Computed values

Compound & System & Theory & Remark & net charge on the attacked B by Bader partitioning [e] & Bader effective charge of the departing N atom [e] & net Bader charge on the reacting molecule's attacking H [e] & QTAIM charge of the transferred H atom [e] \\
\hline
a-SiBCN containing 8 at.% H (Si₂₈B₂₄N₅₄C₈H₁₀ cell) & reaction B-N + H2 → B-H + H-N of one molecule with one B-N bond, at one 1.55 Å bond picked for a low transition state, with the attacked B bonded to 3 N, and the leaving N to 2 B and 1 Si at angles of 105° and 118° to the bond, with the molecule beside it, before it reacts & r2SCAN+rVV10 & the glass is a bond-switching model & 2.26 & -2.28 & 0.00 & -0.01 \\